Computed values

SrLa2SnO6 [R-3, no. 148], -4.5% uniaxial deformation along [11-20] | WC | ΔE vs. the undeformed cell: 14.65 meV atom⁻¹ | stress along the uniaxial loading direction (positive for tension): -6.314 GPa